Calculated properties

compound & symmetry & system & method & remark & E_vac − E_F [eV] \\
\hline
CoPtNiSi3 (11-20) surface & R3m & slab thickness = 5.6 Å & r2SCAN & doubtful: the cells may differ in a second way, such as a distortion that only some of them made, so their differences needn't come from the stated change & 4.97 \\